DFT results

ScSe3Y in Cmcm, no. 63 by strained cells' stresses (r2SCAN+rVV10) → longitudinal elastic modulus (AMSET input) 124 GPa